First-principles data

Q: What does r²SCAN+rVV10 give for copper-site cobalt (Co_Cu) (site 1 of 2) in Cu2 Sb1 Te3 (Cc, monoclinic) (1 out of 12) (remark: doubtful: it includes the strain energy of another functional's geometry)?
A: The energy of substitution is 0.64 eV.